First-principles data

crystal & functional & remark & segregation energy of the defect from the NiSi lattice interior (negative = trapped at the boundary) [eV] \\
\hline
diffusion of the pair of substitutional Cl and a vacancy on Ni sites along the (101) twin boundary in MnP-type NiSi & DFT (PBEsol) & not checked against measurements; the defect's lowest form includes an antisite, and might come apart & -2.09 \\